DFT results

Calculations on monoclinic FeNi8Ag2 in C2/m with DFT-PBEsol yield a mean distance from the Ag site to its 12 nearest neighbours of 2.614 Å.
Calculations on monoclinic Hf2Ti4AgSb in Pm with DFT (r2SCAN) yield a mean distance from the Ag site to its 12 nearest neighbours of 2.946 Å.
Calculations on monoclinic AgCu5 in P2/m with DFT-PBEsol yield a mean distance from the Ag site to its 12 nearest neighbours of 2.623 Å.
With DFT (r2SCAN), we obtain for monoclinic Pd8AgGe2 in C2/m a mean distance from the Ag site to its 12 nearest neighbours of 2.888 Å.